Simulation summary

LAK on r2SCAN geometries run on InGaZnO₄ (amorphous, low density, 5.24 g/cm³), O atom (bonded to 1 In, 1 Ga and 1 Zn; 3.80 Å from the defect) at an O vacancy holding two H (charge +2; as one H on metal and a hydroxyl; the missing O was bonded to 2 In and 2 Zn; nearest metals Zn at 1.9 Å, Zn at 2.0 Å, In at 2.3 Å, In at 2.7 Å and Ga at 3.5 Å) (remark: such values missed their lab check; a learned potential made the glass) finished: nuclear quadrupole coupling constant C_Q of ¹⁷O = 5.21 MHz